Q: What does r²SCAN give for HfO2 in the orthorhombic Pbcn structure with 3.12% Sr on the cation sublattice and 1.56% charge-compensating vacancies on the O sublattice (polar-phase (001) in-plane lattice, ε_∥ = -1%, this phase in its lowest-energy epitaxial orientation, single quasirandom Hf31SrO63 supercell) (remark: not checked against measurements)?
A: The relative energy with respect to the ferroelectric Pca2_1 film is 31.7 meV per formula unit.

Q: What does dielectric-dependent r²SCAN hybrid on r²SCAN geometries give for the 1/2⟨110⟩{001} edge dislocation in ZnS (zinc(II) sulfide) (space group F-43m, #216) (b = 1/2⟨110⟩, ξ ∥ ⟨110⟩, (001) glide plane, most favourable core geometry identified, periodic array of dipoles with cores spaced 19 Å) (remark: not checked against measurements; the crystal between the cell's cores is strongly sheared)?
A: The dislocation line energy (core + elastic), average of the S and Zn cores is 1.207 eV/Å.